Si(001)–Al₂O₃ interface, added F atom (bonded to 1 Si at 1.60 Å; 0.4 Å into the amorphous Al2O3 from the interface) at a Si dangling bond (backed by two Si and one O) with added F (charge 0; 0.2 Å into the Si from the interface) in a stack by PBEsol ΔSCF on HSE06 geometries (remark: atoms' shifts narrowly missed their lab check; one small model of the interface) => core-level F 1s binding energy (from the valence band maximum of Si, calibrated to one measured line) 685.54 eV